First-principles data

We ran rVV10 on Nb substituting for Hf in Hf2TiS2Se4 in P-3m1 (1 in 8) and found that its density of states within about 0.4 eV of the Fermi level is 0.396 states/eV per atom.
We ran LDA+U on sulfur-site chlorine in Li2CuAsS4 in I-42m, #121 (1-in-20 replacement) and found that its net spin moment of the cell is 1 μB and its largest spin moment on one atom is 0.215 μB.
We ran DFT (r2SCAN) on a SrBiO3(11-20) slab in R-3, #148 (t_film = 12.2 Å) and found that its ionization potential is 5.2 eV.
When manganese-site cadmium in Sr3MnN3 in Cmcm, #63 (1-in-4 replacement) is calculated with r²SCAN+rVV10, the net spin moment of the cell is 3 μB and the largest spin moment on one atom is 1.480 μB.